First-principles data

B3LYP-D4/C-PCM gives the intermediate in the aqueous cleavage of the Si-N bond of Si(NHSiH3)3-NH2 (a cluster model of silicon nitride) by HF (3 further explicit waters, etchant at 1 mol/L, associative path; at this point: adduct) a Si–N_LG distance (LG: leaving group) of 1.991 Å, a Si-F bond length (entering group) of 1.747 Å and an angle between the newly bound group and the leaving group at the reaction center of 179 degrees.

ωB97M-V/SMD//B3LYP-D4 with 12 explicit outer waters and a learned potential's vibrations predicts that the aqueous conversion of [Fe(OH)3(H2O)]⁻ (tetrahedral, quintet) to [Fe(OH)3]⁻ (trigonal planar, quintet) (balanced by liquid water) (remark: not checked against measurements; unsure by about 10 kJ/mol) has a standard Gibbs energy difference (products − reactants) at 25 °C of 18.0 kJ/mol.

transition-state theory on ωB97M-V//r2SCAN+rVV10 predicts that H2 adsorbed on a full inhibitor layer of benzenethiol (bound by PhSH + NH2* → C6H5S* + NH3; 3.4 per nm²) on a-Si$_3$N$_4$ with 4.3 NH$_2$/nm² and 4.3 NH/nm² (1.16 nm² cell) (remark: r2SCAN+rVV10 missed its lab check on layers' densities and losses; one patch of a glass that a learned potential made; the slab has a lower form) has a log10(k$_{des}$/s⁻¹) for molecular desorption at 150 °C of 12.7, a log10(k$_{des}$/s⁻¹) for molecular desorption at 250 °C of 12.7, a log10(k$_{des}$/s⁻¹) for molecular desorption at 350 °C of 12.7 and a log10(k$_{des}$/s⁻¹) for molecular desorption at 450 °C of 12.7.

harmonic transition-state theory on r2SCAN+rVV10//rev-vdW-DF2 predicts that the reaction Sc(MeCp)2* → Sc(MeCp)* + (MeCp)* on Al/Sc-terminated Al3Sc(111) (remark: the same calculation in rev-vdW-DF2 missed its lab check on barriers; DFT didn't follow the whole path) has a log10(k$_f$/s⁻¹) at 200 °C of 6.4, a log10(k$_f$/s⁻¹) at 300 °C of 7.6, a log10(k$_f$/s⁻¹) at 400 °C of 8.4 and a log10 of the reverse reaction rate per site in s⁻¹ at unit coverages and 300 °C of 6.2.

transition-state theory on RPBE with r2SCAN+rVV10's prefactor gives a lone Cu adatom on an Zr-doped Cu(100) surface (1/4 of top-layer sites substituted) (remark: not checked against measurements; a lower route may have been missed; the adatom is metastable, as it's lower once it enters or rearranges the surface; the adatom is partly embedded, or the surface buckles under it; the added element's arrangement is assumed; the prefactor is assumed, and may be tenfold off) a per-path rate constant for adatom exchange with a surface atom at 25 °C of 2.2e+07 s⁻¹, a per-path rate constant for adatom exchange with a surface atom at 100 °C of 2.8e+08 s⁻¹, a per-path rate constant for adatom exchange with a surface atom at 250 °C of 5.2e+09 s⁻¹ and a per-path rate constant for adatom exchange with a surface atom at 400 °C of 2.6e+10 s⁻¹.

r2SCAN + spin-orbit coupling + Boltzmann transport with a constant mean free path gives marcasite-type cobalt diarsenide (r2SCAN structure, axes c < a < b) (remark: the same calculation in r2SCAN missed its lab check; a component's sign depends on the scattering that is assumed; so anisotropic that a polycrystal's value can lie far from the mean) a low-field ordinary Hall constant at 295 K for a field applied along the a direction (positive if hole-like) of 0.252 ×10⁻¹⁰ m³/C, an ordinary Hall effect (OHE) coefficient in a weak b-axis magnetic field at 295 K (negative for electrons) of 0.034 ×10⁻¹⁰ m³/C, a low-field ordinary Hall coefficient R$_H$ at 295 K for B ∥ c of -1.50 ×10⁻¹⁰ m³/C and a direction-averaged ordinary low-field Hall coefficient R$_H$ at 295 K (negative for electrons) of -0.404 ×10⁻¹⁰ m³/C.

ωB97X-D3(BJ) gives gaseous IO⁻ (singlet, anion of: iodine monoxide) an O-I internuclear distance of 1.920 Å.

r2SCAN-D4/SMD//B3LYP-D4 gives the aqueous etch step in which HF plus H$_3$O⁺ breaks the Ge-O bond of GeH$_3$-OH (3 further explicit waters, etchant at 1 mol/L, its parts already together, associative path) (remark: this method missed its lab check; the change with temperature is unreliable; rough, as its top isn't a saddle) a log10 k (Eyring, per bond, k in s⁻¹, 80 °C, 1 M preassociated etchant) of 9.4.

HSE06 gives the point defect O$_{\mathrm{i}}$ in ordered Hf$_{0.5}$Zr$_{0.5}$O$_2$ (space group Pc) (polar orthorhombic phase, Hf and Zr in alternate (001) planes, charge -1, spin 1/2, about C1 symmetry, nucleus: O with 1 O at 2.00 Å, 2 Zr at 2.07 to 2.09 Å and 1 Hf at 2.33 Å, part of the defect, 2.0 Å from the atom with the most spin) (remark: this charge is never the stable one) a smallest-magnitude principal value of the ¹⁷O hyperfine tensor of -22.9 MHz, an intermediate-magnitude principal value of the ¹⁷O hyperfine tensor of -23.1 MHz, a largest-magnitude principal value of the ¹⁷O hyperfine tensor of -209 MHz and a core-polarization contribution to the ¹⁷O isotropic hyperfine coupling constant of 53.3 MHz.

ωB97M-V//ωB97X-D3(BJ) predicts that the gas-phase dissociative ionization e⁻ + ZnEt(NEt2) → Zn(NEt2)⁺ + C2H5 + 2 e⁻ (remark: not checked against measurements) has a 0 K thermochemical threshold energy of 10.13 eV.

r2SCAN + T-matrix and Boltzmann transport predicts that the point defect Ge$_{\mathrm{P}}$ in zinc-blende gallium phosphide (space group F$\bar{4}$3m) (charge -1, no free-carrier scattering, 1e20 defects/cm³) (remark: this method missed its lab check on dopants that give free carriers; the defect's scattering is probably a little low) has a κ$_{lat}$(200 K) of 89.0 W/m-K, a κ$_{lat}$(400 K) of 45.9 W/m-K and a κ$_{lat}$(600 K) of 31.0 W/m-K.

ωB97M-V/C-PCM//B3LYP-D4 predicts that the aqueous-phase scission of the Si-C linkage by HF in the SiF$_3$-CH$_3$ cluster representing a low-κ SiCOH dielectric (no further explicit waters, etchant at 1 mol/L, direct path with no adduct) (remark: this method missed its lab check; the change with temperature is unreliable) has a per-bond log10 TST rate (rate in s⁻¹) for 1 M etchant at T = 80 °C of -14.4.

detailed balance with unit sticking on rev-vdW-DF2 gives Al(N,N'-diisopropylacetamidinato)Cl$_2$ on Al/Co-terminated CoAl(110) (iPr-amd: N,N'-diisopropylacetamidinate) (remark: this method missed its lab check on binding energies; the program warned about an electronic state) a log10(k$_d$/s⁻¹) for desorption at 200 °C of 3.5, a log10(k$_d$/s⁻¹) for desorption at 300 °C of 6.5 and a log10(k$_d$/s⁻¹) for desorption at 400 °C of 8.5.

rev-vdW-DF2 gives IrF$_4$ adsorbed on IrAl(110) exposing both Al and Ir atoms a shortest Ir-Ir bond length at the adsorbate/surface interface of 2.50 Å, a nearest surface Al distance from adsorbate F of 1.87 Å and a d_Ir–F of the adsorbed species of 2.06 Å.

LDA predicts that Mg and Ti co-doped wurtzite AlN (16.7% and 16.7% of cation sites, respectively) ((0001) film at +2% biaxial strain, one quasi-random Al32Mg8Ti8N48 cell) (remark: not checked against measurements) has a lattice parameter a of 3.232 Å and a c-axis lattice parameter of 4.838 Å.

r2SCAN + T-matrix and Boltzmann transport predicts that the point defect Cd$_{\mathrm{Mg}}$ in MgO (magnesium oxide) (space group Fm$\bar{3}$m) (neutral, 1e20 defects/cm³) (remark: this method missed its lab check) has an avg. phonon-defect relaxation rate 1/τ$_{def}$ (f = 2 THz) of 1.7 ns⁻¹, an avg. phonon-defect relaxation rate 1/τ$_{def}$ (f = 3 THz) of 17 ns⁻¹, an avg. phonon-defect relaxation rate 1/τ$_{def}$ (f = 4 THz) of 240 ns⁻¹, an avg. phonon-defect relaxation rate 1/τ$_{def}$ (f = 6 THz) of 83 ns⁻¹, an avg. phonon-defect relaxation rate 1/τ$_{def}$ (f = 8 THz) of 47 ns⁻¹ and an avg. phonon-defect relaxation rate 1/τ$_{def}$ (f = 12 THz) of 130 ns⁻¹.

PBEsol on r2SCAN geometries gives a single interstitial Na atom in a-La$_2$Si$_2$O$_7$ (charge +1, mean over cells) (remark: not checked against measurements; a learned potential made the glass) a migration barrier over 10 Å from the lowest-energy site of 1.76 eV.

r2SCAN-D4//PBE0-D3(BJ) predicts that the gas-phase reaction PH2(OEt) → PH + EtOH (remark: not checked against measurements) has an enthalpy of reaction at 298 K of 214.0 kJ/mol.

PBEsol ΔSCF on r2SCAN+rVV10 geometries gives an N atom (in C6H18HfN3; bonded to 2 C and Hf) of the adsorbed product of the step O-H* + HfCp(NMe2)3 → O-Hf(NMe2)3* + CpH on OH-terminated m-HfO$_2$($\bar{1}$11) (terminal OH: 2.3 nm⁻², bridging OH: 2.3 nm⁻²) (coverage 0.76 per nm²) (remark: not checked against measurements; the product may have lower forms) a N 1s BE shift with respect to N attached to 2 C and one Hf in the free CpHf(NMe2)3 molecule of -0.32 eV.

HSE06 predicts that the point defect Mn$_{\mathrm{Zn}}$ in B4 zinc oxide (in its lowest form at each charge) (remark: not checked against measurements) has a (2+/1+) level relative to the valence band maximum of 0.19 eV, a pressure derivative of the (+2/+1) level position above the valence-band maximum of -22 meV/GPa and a pressure coefficient of E$_C$ − ε(+2/+1) of 39 meV/GPa.

LAK on r2SCAN geometries predicts that 4H-SiC (space group P6₃mc) with 0.781% of the C atoms replaced by Sn (3.8×10²⁰ cm⁻³) (periodic array of neutral dopants, site beside 4 Si (hexagonal), at the undoped r2SCAN lattice, site symmetry 3m, no spin-orbit coupling) (remark: not checked against measurements; another form is close in energy, and other methods may prefer it) has a calculated mean energy of the Sn p level in the gap (above the valence band edge) of 0.79 eV, a calculated bottom of the Sn p level in the gap (above the valence band edge) of 0.59 eV, a calculated top of the Sn p level in the gap (above the valence band edge) of 1.09 eV, an occupancy of the Sn p level in the band gap of 100 % and a share on Sn of the Sn p level in the gap of 34 %.

r²SCAN predicts that a v$_{\mathrm{O}}$-v$_{\mathrm{O}}$ pair in sinoite (disilicon dinitride oxide) (charge +2) (remark: such values missed their lab check; the frozen core may make Si's shifts 10 to 20% too large) has an initial-state Si 2p core-level binding-energy shift relative to the perfect crystal, averaged over 2 atoms 2.5 Å from the defect center of 1.08 eV and an initial-state Si 2p core-level binding-energy shift relative to the perfect crystal, averaged over 2 atoms 3.3 Å from the defect center of 1.85 eV.

r²SCAN gives H_i defect in amorphous In-Ga oxide, cation ratio In:Ga = 1:2 (charge +1, as a hydroxyl whose O is bonded to Ga at 1.91 Å, Ga at 2.07 Å, In at 2.31 Å, with the next O 1.65 Å from H) (remark: a learned potential made the glass; this method's wavenumbers just missed their lab check) a harmonic O-H stretching frequency of 2949 cm⁻¹, a r(O–H) of 1.003 Å and a H Bader charge of 0.62 e.

unimolecular rate theory on PBE0-D3(BJ) predicts that gaseous Al(CH3)I2 (10 Pa in 100 Pa of N2) (remark: the same calculation in ωB97M-V missed its lab check on main-group rates) has a log10 of the upper limit to the total single-step unimolecular decomposition rate in s⁻¹ at 100 °C of -26.6, a log10 of the upper limit to the total single-step unimolecular decomposition rate in s⁻¹ at 200 °C of -17.4, a log10 of the upper limit to the total single-step unimolecular decomposition rate in s⁻¹ at 300 °C of -11.6, a log10 of the upper limit to the total single-step unimolecular decomposition rate in s⁻¹ at 400 °C of -7.7 and a temperature for an upper-limit total one-step unimolecular decomposition rate of 0.01 s⁻¹ of 645 °C.

r²SCAN predicts that a pair of substitutional In and Zn atoms on the Ag sublattice of Ag (silver) (space group Fm$\bar{3}$m) (108-site supercell, 5.03 Å apart, on lattice sites 5.03 Å apart, sharing 2 host neighbours) (remark: this method missed its lab check on indium's pairs in Cu and Ag) has a binding energy (positive for attraction) of 0.008 eV.

LAK on r2SCAN geometries predicts that a Zn atom (neighbours O at 1.94, 1.96 and 2.08 Å; H at 1.58 Å; nearest metal Zn at 3.02 Å; 1.58 Å from the defect) at interstitial H (charge -1; as H on metal; nearest metals Zn at 1.6 Å, Zn at 1.7 Å, Zn at 3.0 Å, Ga at 3.1 Å and Zn at 3.2 Å) in InGaZnO$_4$ in the amorphous state (remark: such values missed their lab check; a learned potential made the glass; usually not the lowest form at this charge) has a ⁶⁷Zn quadrupole coupling constant (C_Q) of -19.8 MHz and an EFG tensor asymmetry of 0.60.

r2SCAN-D4//ωB97X-D3(BJ) predicts that the Br-loss channel forming PH$_2$⁻ in DEA to gaseous PH$_2$Br (remark: not checked against measurements) has a 0 K thermochemical threshold energy of 1.57 eV.

r2SCAN+rVV10 predicts that CO at the mono-H-terminated Si(110) surface, one H per topmost Si (coverage 0.80 per nm², intact) (remark: not checked against measurements) has an E$_{ads}$ (negative for stable adsorption) of -0.09 eV.

rev-vdW-DF2 gives an adlayer of CH on Co/Si-terminated CoSi2(110) (1.21 nm² cell) (remark: not checked against measurements) an average formation energy per adsorbed species at 0.8 per square nanometre, relative to CH$_4$ and H$_2$ in the gas phase of 1.05 eV, an average formation energy per adsorbed species at 2.5 per square nanometre, relative to CH$_4$ and H$_2$ in the gas phase of 1.24 eV and an average formation energy per adsorbed species at 4.9 per square nanometre, relative to CH$_4$ and H$_2$ in the gas phase of 1.29 eV.

r²SCAN gives hafnium-doped In$_2$O$_3$ (Ia-3) containing 9.5×10²⁰ cm⁻³ of substitutional Hf_In (3.12% of that sublattice) (periodic array of neutral dopants, site beside 6 O, at the undoped r2SCAN lattice, site symmetry 2, no spin-orbit coupling) (remark: not checked against measurements; another form is close in energy, and other methods may prefer it) an electron–dopant scattering potential (rms matrix element × cell volume) for states 0.62 Å⁻¹ apart and 1.21 eV from the band edge of 32 eV Å³.

r²SCAN gives an In atom (bonded to 6 O at 2.07 to 2.42 Å) in In$_2$O$_3$ in the amorphous state (defect-free, quenched sample 4) (remark: such values missed their lab check, which had only other elements; a learned potential made the glass) a ¹¹⁵In NMR quadrupolar coupling parameter C_Q of 138 MHz and an EFG tensor asymmetry of 0.84.

LAK on r2SCAN geometries gives an In atom (bonded to 5 O; 3.75 Å from the defect) at an O vacancy holding one H (charge +1; as H on metal; the missing O was bonded to 2 In and 1 Ga; nearest metals Ga at 1.7 Å, In at 2.1 Å, In at 2.8 Å, Ga at 3.1 Å and Ga at 3.2 Å) in amorphous In-Ga oxide (In:Ga = 1:1) (remark: such values missed their lab check, which had only other elements; a learned potential made the glass) a ¹¹⁵In NMR quadrupolar coupling parameter C_Q of -160 MHz.